compound & system & method & remark & result \\
\hline
Pca2₁ Hf0.5Zr0.5O2 with 6.25% Gd on cation sites, compensated by vacancies on 1.56% of O sites & film orientation (111), biaxial strain +2%, one Hf15Zr15Gd2O63 SQS, switching path: uniform, via Pbcm, oxygen through the cation planes & r2SCAN meta-GGA & not checked against measurements & switching barrier 165.7 meV per formula unit; energy of the reversed state relative to the start, with the dopants left in place -2.1 meV per formula unit; spontaneous polarization (half the charge switched along c) 71.4 μC/cm² \\
freestanding (011)-oriented monoclinic Hf0.5Zr0.5O2 (P21/c) thin film with a thickness of 8 cation layers & hafnium planes alternating with zirconium planes, each surface having 2 oxygen atom(s) per 38 Å² cell replaced with 2 fluorine atoms apiece & LDA on r²SCAN+rVV10 geometries & not checked against measurements & surface energy (mean of both faces, relative to the crystal and free HF and H2O at 0 K) -0.40 J/m2; energy relative to the bulk monoclinic (P21/c) phase and free HF and H2O at 0 K -118.3 meV per cation; energy change from the bare film (per O replaced by 2 F, taking up HF and giving off H2O, negative if favorable) -2.534 eV; magnitude of the difference between its faces' vacuum levels 0.01 eV \\
InAs & substitutional N on the As site (N_As) & HSE06 hybrid DFT & this method missed its lab check & only stable charge 0.00 e \\
AlN(0001) surface with 3/4 of the topmost Al atoms terminated by NH2 and the remaining 1/4 by NH3 & surface Al atom (bonded to 3 N, and to F of the adsorbate; 2.0 Å below the adsorbate-free surface's top heavy atom) beside reacted F2 (split into HF (with H from the slab, with no bond to the surface) and F (on Al)), surface concentration Γ = 1.00 nm⁻² & PBEsol ΔSCF on r²SCAN+rVV10 geometries & its lab check passed, but had no case like this; the slab has an unscreened polarization field; the slab's own field lowers the top's lines by roughly 0.55 eV against the substrate's; its calibration, in a metal, may not carry over; other products may be lower & core-level Al 2p3/2 binding energy (from the vacuum level of the adsorbate-free surface, calibrated to one measured line) 77.41 eV \\
gas-phase dissociation MoCl3(OEt) → MoCl2(OEt) + Cl & - & ωB97M-V//ωB97X-D3(BJ) & not checked against measurements & bond dissociation energy at 0 K 3.32 eV \\
isolated system of one neutral silver atom and one neutral antimony atom & lowest state identified, atoms colliding head-on, vs. initial relative kinetic energy & scalar-relativistic LDA & not checked against measurements & distance of closest approach (at 1000 eV) 0.718 Å; distance of closest approach (at 3000 eV) 0.520 Å \\
gas-phase ion-pair formation e⁻ + Ga(NEt2) → Ga⁻ + NEt2⁺ (rearranged) + e⁻ & - & PBE0-D3(BJ)//ωB97X-D3(BJ) & not checked against measurements; an atom's spin-orbit lowering may be too small & thermochemical threshold energy at 0 K 7.82 eV \\
dissociation of adsorbed Al(CH3)2F into Al(CH3)2* and F* on Al-terminated Al3Ti(110) & - & harmonic transition-state theory on RPBE//rev-vdW-DF2 & further bonds break past the saddle & log10 of the forward rate constant in s⁻¹ (200 °C) 6.5; log10 of the forward rate constant in s⁻¹ (300 °C) 7.7; log10 of the forward rate constant in s⁻¹ (400 °C) 8.5; log10 of the backward rate constant in s⁻¹ (300 °C, per site at unit coverages) 10.1; log10 of the reaction probability per collision from the gas (300 °C) -5.3 \\